Simulation summary

| Compound | Symmetry | System | Method | Remark | ω_max(Γ) [cm⁻¹] |
|---|---|---|---|---|---|
| Ga4PAsSb2 | I-4 | - | MACE-MPA-0 (machine-learned potential) | without LO-TO splitting | 333 |
| GaBNP | P-6m2 | +1% biaxial strain in the (0001) plane, other dimensions held | PBE+D3(BJ) | without LO-TO splitting | 929 |
| GaAlAsSb | R3m | - | PBE | without LO-TO splitting | 314 |
| La2CuAl | P4/mmm | - | PET-OMAD-S (machine-learned potential) | doubtful: it relaxed to a cell whose proportions differ from the given one's by over 8%; without LO-TO splitting | 228 |